[r2SCAN+D4] C2P8S8 (P-1): magnetic moment per atom = 0.00 μB/atom
[r²SCAN] Nb2N (diniobium nitride) (I4_1/amd, no. 141): formation energy = -0.95 eV/atom; vs experiment: Nb2N (phase not stated): formation enthalpy = -248.6 kJ/mol (298 K)
[r²SCAN] LiPN2 (I-42d): incompressibility = 145 GPa
[r²SCAN] Ruddlesden–Popper Na2Gd2Ti3O10: formation energy = -3.21 eV/atom